We ran r2SCAN on HSE06 geometries on Ca substituting for Zr adjacent to Ti substituting for Zr in monoclinic ZrO₂ (charge -1, spin 1/2, about C1 symmetry, nucleus: Zr with 7 O at 2.05 to 2.22 Å, 2.2 Å from the atom with the most spin) (remark: this charge is never the stable one; the isotropic part lacks core polarization; in a test radical the isotropic part was over 25% off the all-electron value) and found that its ⁹¹Zr dipolar hyperfine term T (A∥ = a_iso + 2T) is 0.37 MHz.